Simulation summary

Formula, System, Method, Remark, Result
a shorted capacitor of wurtzite Al0.75Y0.25N (0001) between Zr-ended ZrN(111) electrodes, "8 cation planes thick, ordered alloy with zigzag chains of the rarer cation, rock-salt ZrN strained to fit the film, abrupt single-domain model, planes counted from the interface that the polarization points away from", r²SCAN+rVV10, not checked against measurements, layer-averaged cation Bader charge (cation layer 7) 2.28 e; layer-averaged cation Bader charge (cation layer 8) 1.49 e
BaTiO₃(001) slab in the tetragonal P4mm phase between two O-terminated IrO₂(110) contacts held at equal potential, "11 cation planes thick, ending in TiO2, rutile IrO2 strained to fit the film, abrupt single-domain model, polarity named as it started, planes counted from the interface that the polarization points away from", r²SCAN+rVV10, "not checked against measurements; the film didn't stay uniform, so its phase and any polarization are only the starting ones", layer-averaged cation Bader charge (cation layer 7) 2.29 e; layer-averaged cation Bader charge (cation layer 8) 1.56 e; layer-averaged cation Bader charge (cation layer 9) 2.28 e; layer-averaged cation Bader charge (cation layer 10) 1.56 e; layer-averaged cation Bader charge (cation layer 11) 2.22 e